DFT results

| formula | system | method | remark | lg θ$_{eq}$ for molecular adsorption at 250 °C, with no reactions considered |
|---|---|---|---|---|
| amorphous SiO$_2$ with 4.1 OH/nm² | bis(ethylcyclopentadienyl)ruthenium adsorbed on a full inhibitor layer of benzotriazole (bound by benzotriazole + OH* → C6H4N3* + H2O; 2.1 per nm²), 1.45 nm² cell, gas at 10 Pa | transition-state theory on HSE06-D3(BJ)//r2SCAN+rVV10 | not checked against measurements; one patch of a glass that a learned potential made; the slab has a lower form; with estimated vibrations | -4.5 |